First-principles data

We ran r²SCAN molecular dynamics on the recoil ejection of SiF2(OH) from the surface of rearranged form of amorphous SiO2 with OH, then modified (added HF: 4.1 per nm²) (kick along the outward normal to the group SiF2(OH) as a whole, which has 1 Si-O bond to the surface and whose Si lies 2.76 Å below the highest atom, 1.45 nm² cell at 0 K, one trajectory after a recoil of 15.33 eV) (remark: a learned potential made the glass) and found that its rise of the SiF2(OH) (at 8.8 fs) is 0.510 Å, its rise of the SiF2(OH) (at 19.3 fs) is 1.06 Å, its rise of the SiF2(OH) (at 29.8 fs) is 1.53 Å, its rise of the SiF2(OH) (at 43.3 fs) is 2.03 Å, its rise of the SiF2(OH) (at 59.8 fs) is 2.51 Å and its rise of the SiF2(OH) (at 85.3 fs) is 3.01 Å.